Calculated properties

rev-vdW-DF2 run on CH3C(C)C(C)CH adsorbed on Ru(10-11) finished: minimum bond length from adsorbed-species carbon to surface ruthenium = 2.01 Å, largest C-C bond length inside the adsorbate = 1.50 Å